{"formula": "orthorhombic Pt3NiNb4", "sg": "Fmm2, #42", "xc": "PBEsol", "formation energy per atom [eV atom⁻¹]": -0.5}